DFT results

According to TASK, an N vacancy near the interface of SiO2 on Si3N4 (model 2) (1.2 Å into the amorphous Si3N4 from interface 2, at a site bonded to 3 Si) (remark: one site in one model; a metastable level in HSE06; the same calculation in HSE06 missed its lab check) has a (0/-1) charge transition level above the a-Si3N4 VBM of 1.04 eV.